First-principles data

* InGa4N5 in Cm, neutral Ga vacancy (site 1 of 4), 30-atom cell: CAM-B3LYP theoretical gap between filled and empty levels 2.798 eV, net spin moment of the cell 3 μB, largest spin moment on one atom 0.671 μB
* K3NiO2 in P42/mnm, tetragonal, neutral native O interstitial, 24-atom cell: AM05 theoretical gap between filled and empty levels 0.000 eV
* ordered PtS0.75SeTe0.25 in P1, triclinic: HSE06+D3(BJ) (remark: doubtful: it relaxed to a cell whose proportions differ from the given one's by over 8%) theoretical gap between filled and empty levels 0.000 eV
* ordered Mg0.5Zn0.5O in P2/m, monoclinic, neutral F in an interstitial position, 32-atom cell: CAM-B3LYP theoretical gap between filled and empty levels 5.256 eV
* MnPd2O6 in P-31m, trigonal, neutral Pd vacancy, 27-atom cell: PBEsol+SOC theoretical gap between filled and empty levels 0.000 eV
* ordered Sn0.5Ge0.25Si0.25 in I212121, orthorhombic, Sb-on-Sn substitution (next to 2 Ge and 2 Sn), 1 in 16: DFT (PBEsol) theoretical gap between filled and empty levels 0.000 eV
* Mg2GaSbN4 in Pmn21, orthorhombic, Hg-on-Ga substitution, 1 in 4: RS-DDH theoretical gap between filled and empty levels 1.273 eV, net spin moment of the cell 1 μB, largest spin moment on one atom 0.423 μB
* HfPtSi in Pnma, orthorhombic, Ge-on-Si substitution, 1 in 8: HSE06 hybrid DFT theoretical gap between filled and empty levels 0.000 eV
* α-PbO2-type GeO2 in Pbcn, V substituting for Ge, 1 in 8: evGW0@r2SCAN theoretical gap between filled and empty levels 2.412 eV
* ringwoodite (magnesium orthosilicate), Mo-on-Si substitution, 1 in 8: HSE06 hybrid DFT theoretical gap between filled and empty levels 3.622 eV, net spin moment of the cell 2 μB, largest spin moment on one atom 1.169 μB
* chalcopyrite CuGaSe2 in I-42d, Ru substituting for Ga, 1 in 8: r2SCANh theoretical gap between filled and empty levels 0.000 eV, net spin moment of the cell 1 μB, largest spin moment on one atom 0.913 μB
* Sn3GeSi2 in Cm, monoclinic, As-on-Sn substitution (site 2 of 6), 1 in 18: DFT (PBEsol) theoretical gap between filled and empty levels 0.000 eV